DFT (r2SCAN) gives interstitial H in the near-interface region of the Al2O3/In-terminated InAs(001) system (2.1 Å into the InAs from interface 2, the lower cation-terminated (001) face of InAs against Al2O3, bonded to 1 As at charge +1, bonded to 1 In at charge -1) (remark: one site in one model; one charge is only metastable; includes a wider rearrangement of the stack; not converged with the cell's size; a charge may be bound only by the small cell; the same calculation in HSE06 missed its lab check) a +1/0 CTL relative to the InAs VBM of 0.88 eV and a 0/-1 CTL relative to the InAs VBM of 0.40 eV.